PBE+D3(BJ) run on tetragonal ordered SrTe0.5Se0.5 (P4/mmm) finished: ΔE_mix vs. Fm-3m SrSe and Fm-3m SrTe = 27.75 meV per atom